Calculated properties

## CaMn2O4 (Fddd)
r²SCAN+U results
calculated energy gap: 2.14 eV